First-principles data

4H-SiC (space group P6₃mc), defect pair of a F atom occupying a C lattice site and a vanadium atom occupying a Si lattice site, 4H polytype, charge +3, Cs symmetry, atom: the defect's F, with 3 Si as neighbours
functional: HSE06 at r2SCAN's lattice
Einstein frequency along the stiffest axis (all other atoms fixed): 319 cm-1

α-Al2O3 (space group R-3c), Hf on Al's site next to Si on Al's site, charge 0, C3 symmetry, atom: the defect's Si, with 3 O as neighbours
functional: PBEsol at r2SCAN's lattice
Einstein frequency along the stiffest axis (all other atoms fixed): 525 cm-1